With DFT (r2SCAN), we obtain for substitutional Ni (for Al) at the NiAl/wurtzite-AlN (110)/(000-1) coincidence interface, AlN N-terminated (single antisite per 0.93 nm², domain-matched 8:11 in surface cells, rotated 12.4°, residual strain of 3.7% and -2.7% in the AlN) (remark: not checked against measurements; an idealized interface, with no sites tried inside the AlN; the conductor would break within itself first) a free-surface segregation energy in NiAl, antisite on the NiAl fracture surface, referenced to a bulk substitutional site (negative if bound) of -0.19 eV.